Within r2SCAN, Ge2Sn2S3Te (Cm) is found to have a calculated band gap of 0.3 eV.